Computed values

crystal & symmetry & functional & remark & magnetization M [μB per atom] \\
\hline
orthorhombic Nb2WVO8 & Cmmm, no. 65 & r2SCAN+D3(BJ) & not the ground state & 0.24 \\